Calculated properties

| compound | space group | system | functional | result |
|---|---|---|---|---|
| W3MoSe4Te4 | Pmm2 | -1% uniaxial strain along [001] | PBE+D3(BJ) | longest distance from Mo to its first shell of neighbours 2.704 Å; mean transverse strain 0.202 % |
| MoGe2 (molybdenum digermanide) | Pnma | under biaxial strain of +1.5% in the (001) plane | GGA-PBEsol | longest distance from Mo to its first shell of neighbours 2.844 Å; strain normal to the (001) plane -0.769 % |
| MoTaAs2I2 | Cm | +2% uniaxial deformation along [010] | PBE+D3(BJ) | longest distance from Mo to its first shell of neighbours 2.783 Å; mean transverse strain -0.368 % |
| Mo2W | Fmmm | under biaxial strain of +2% in the (100) plane | GGA-PBE | longest distance from Mo to its first shell of neighbours 2.774 Å; strain normal to the (100) plane -1.339 % |
| Mo3W2Ta | Pm | -0.75% uniaxial deformation along [100] | GGA-PBEsol | longest distance from Mo to its first shell of neighbours 3.215 Å; mean transverse strain 0.237 % |
| Mo3WN4 | C2/m | under biaxial strain of +1.5% in the (001) plane | GGA-PBE | longest distance from Mo to its first shell of neighbours 2.220 Å; strain normal to the (001) plane -0.944 % |
| WMo3Se3Te5 | Pm | +3% biaxial strain in the (001) plane | r2SCAN+D3(BJ) | longest distance from Mo to its first shell of neighbours 2.997 Å; strain normal to the (001) plane -3.400 % |
| WMoN2 | Imm2 | +0.5% uniaxial strain along [100] | r²SCAN | longest distance from Mo to its first shell of neighbours 2.214 Å; mean transverse strain -0.110 % |
| MoW2Si6 | C222 | - | GGA-PBEsol | longest distance from Mo to its first shell of neighbours 2.672 Å |
| Ru5Nb3MoTi | Pm | +2% uniaxial deformation along [100] | GGA-PBE | longest distance from Mo to its first shell of neighbours 2.688 Å; mean transverse strain -0.665 % |
| MoZrSiGe | Pmmm | P = 3 GPa | r²SCAN | longest distance from Mo to its first shell of neighbours 3.058 Å; change in volume -1.955 % |
| CrMo2TiB4 | Amm2 | under biaxial strain of +1% in the (100) plane | GGA-PBE | longest distance from Mo to its first shell of neighbours 2.443 Å; strain normal to the (100) plane -0.489 % |
| ReMo2WS8 | Imm2 | under biaxial strain of +1.6% in the (010) plane | PBE+D3(BJ) | longest distance from Mo to its first shell of neighbours 2.410 Å; strain normal to the (010) plane -0.667 % |
| MoW3S8 | Imm2 | under biaxial strain of +1% in the (010) plane | PBE+D3(BJ) | longest distance from Mo to its first shell of neighbours 2.414 Å; strain normal to the (010) plane -0.317 % |
| VMo3C2 | Pc | -2% biaxial strain in the (001) plane | GGA-PBEsol | longest distance from Mo to its first shell of neighbours 2.107 Å; strain normal to the (001) plane 1.747 % |
| MoWO6 | Amm2 | - | GGA-PBE | longest distance from Mo to its first shell of neighbours 1.900 Å |
| MoWCSi | Pmm2 | under biaxial strain of +0.5% in the (100) plane | GGA-PBE | longest distance from Mo to its first shell of neighbours 2.504 Å; strain normal to the (100) plane -0.461 % |
| MoNbTa2Se8 | Imm2 | under biaxial strain of +2.4% in the (010) plane | PBE+D3(BJ) | longest distance from Mo to its first shell of neighbours 2.567 Å; strain normal to the (010) plane -0.852 % |
| Cr3MoO8 | P2/m | -1.6% uniaxial deformation along [001] | GGA-PBEsol | longest distance from Mo to its first shell of neighbours 1.997 Å; mean transverse strain 0.594 % |
| Al6Cu2Mo2Ta | Cm | under biaxial strain of -0.8% in the (001) plane | GGA-PBE | longest distance from Mo to its first shell of neighbours 2.923 Å; strain normal to the (001) plane 0.789 % |
| MoTiSi4 | Amm2 | under biaxial strain of +2% in the (001) plane | GGA-PBE | longest distance from Mo to its first shell of neighbours 2.895 Å; strain normal to the (001) plane -3.057 % |
| RuMoN2 | Cmc21 | under biaxial strain of -2% in the (001) plane | GGA-PBE | longest distance from Mo to its first shell of neighbours 2.271 Å; strain normal to the (001) plane 1.631 % |
| WMoMnB2 | Cmmm | -1.5% biaxial strain in the (001) plane | GGA-PBEsol | longest distance from Mo to its first shell of neighbours 2.324 Å; strain normal to the (001) plane 1.330 % |
| MoTaSe4 | Pmmn | - | PBE+D3(BJ) | longest distance from Mo to its first shell of neighbours 2.550 Å |